Formula; System; Functional; Remark; Result
methylated amorphous SiO2 (a model of SiOCH), with 2.8 Si-CH3 and 1.4 OH per nm²; "reaction Ru(tmm)(CO)3 → Ru(tmm)(CO)2* + CO (Ru(tmm)(CO)3 = tricarbonyl(trimethylenemethane)ruthenium) at a full inhibitor layer of octylphosphonic acid (bound by OctPO3H2 + OH* → PC8H18O3* + H2O; 0.7 per nm²), 1.45 nm² cell"; rev-vdW-DF2//r2SCAN+rVV10; "not checked against measurements; a spectator ligand has slipped on or left its metal; from a constrained structure, not a true saddle; one patch of a glass that a learned potential made; the constraint may raise the top; the slab may have a lower form; the true top may be higher"; "transition-state energy (relative to the separated reactants) 1.98 eV; activation barrier (from the adsorbed state) 2.55 eV; shift of the transition-state energy by the inhibitor (inhibited less uninhibited surface, each at its best site) 0.77 eV"
amorphous Al2O3 surface with an OH density of 7.2 nm⁻²; reaction O-H* + Mo(NMe2)4 → O-Mo(NMe2)3* + HNMe2 (Mo(NMe2)4 = tetrakis(dimethylamido)molybdenum), 1.11 nm² supercell; r2SCAN+rVV10; "this method missed its lab check on barriers; a lower path may exist; a structure isn't fully relaxed; one patch of a glass that a learned potential made; the slab has a lower form"; transition-state energy (relative to the separated reactants) -1.14 eV